Simulation summary

When N on O's site in Ba5Bi2O10 (Cc) (site 4a at 0.32 0.07 0.13) is calculated with r2SCAN with HSE06 band edges, the donor level (+/0) above Ev is 1.31 eV, the donor level (+/0) below Ec is 1.47 eV, the acceptor level (0/−) above Ev is 1.57 eV and the acceptor level (0/−) below Ec is 1.21 eV.